First-principles data

B3LYP-D4/C-PCM predicts that the second transition state in the aqueous cleavage of the Ti-N bond of TiF3-NHTi(OH)3 (a cluster model of the oxidised surface of a nitride of Ti) by H2O2 (keeping its O-O bond) (3 further explicit waters, etchant at 1 mol/L, a path on which the metal first binds the new group; at this point: H transfer) has an internuclear distance of the scissile Ti–N bond to the leaving group of 2.191 Å and a magnitude of the unstable-mode frequency of 400 cm^-1. B3LYP-D4/C-PCM predicts that the second transition state in the aqueous cleavage of the Ti-N bond of Ti(OH)3-NHTi(OH)3 (a cluster model of the oxidised surface of a nitride of Ti) by H2PO4⁻ (3 further explicit waters, etchant at 1 mol/L, a path on which the metal first binds the new group; at this point: Ti-O forms) has an internuclear distance of the scissile Ti–N bond to the leaving group of 2.247 Å, a magnitude of the unstable-mode frequency of 93 cm^-1, an interatomic distance r(Ti-O) for the developing bond of 2.779 Å and an entering group–reaction centre–leaving group angle of 90 degrees. B3LYP-D4/C-PCM gives the intermediate in the aqueous cleavage of the Ti-N bond of Ti(NH2)3-NHTi(NH2)3 (a cluster model of a nitrogen-rich nitride of Ti) by HF with H3O⁺ (3 further explicit waters, etchant at 1 mol/L, its parts already together, a path on which the metal first binds the new group; at this point: with the bond whole and a new group other than water on the metal) an internuclear distance of the scissile Ti–N bond to the leaving group of 2.117 Å.